* the gas-phase ion-pair formation e⁻ + C2F5Cl → CF3CFCl⁺ + F⁻ + e⁻, parent molecule: chloropentafluoroethane: B2GP-PLYP-D3(BJ)//ωB97X-D3(BJ) (remark: not checked against measurements) Eth (thermochemical, 0 K) 10.45 eV
* gas-phase DI channel e⁻ + MgF(OH) → 2e⁻ + Mg(OH)⁺ + F: r2SCAN-D4//ωB97X-D3(BJ) (remark: not checked against measurements) Eth (thermochemical, 0 K) 13.39 eV
* the gas-phase dissociative electron attachment e⁻ + AlBr3 → AlBr2 + Br⁻: ωB97M-V//ωB97X-D3(BJ) (remark: not checked against measurements) Eth (thermochemical, 0 K) 0.93 eV
* dissociative electron ionisation of an isolated RuOCl4 molecule giving neutral RuCl4, O⁺ and 2 outgoing electrons: r2SCAN-D4//ωB97X-D3(BJ) (remark: not checked against measurements; a ground state's spin is unsure) Eth (thermochemical, 0 K) 17.33 eV
* formation of the SnH2(SiH3)⁺/H⁻ ion pair in electron collisions with free SnH3(SiH3) molecules: ωB97M-V//ωB97X-D3(BJ) (remark: not checked against measurements) Eth (thermochemical, 0 K) 9.51 eV
* dissociative electron attachment to gas-phase C2H5F yielding H⁻ and CH2FCH2, parent molecule: fluoroethane: PBE0-D3(BJ)//ωB97X-D3(BJ) (remark: not checked against measurements) Eth (thermochemical, 0 K) 3.62 eV
* the gas-phase dissociative ionization e⁻ + CrO2(OH)2 → CrO2(OH)⁺ + OH + 2 e⁻: B2GP-PLYP-D3(BJ)//ωB97X-D3(BJ) (remark: not checked against measurements) Eth (thermochemical, 0 K) 13.37 eV
* gas-phase DI channel e⁻ + SnF4(OH2) → 2e⁻ + SnF3(OH2)⁺ + F: B2GP-PLYP-D3(BJ)//ωB97X-D3(BJ) (remark: not checked against measurements) Eth (thermochemical, 0 K) 12.95 eV